| Compound | Symmetry | Method | Energy relative to the Ia-3 structure [meV/atom] |
|---|---|---|---|
| corundum-type In$_{2}$O$_{3}$ | R$\bar{3}$c | PBE | 29.40 |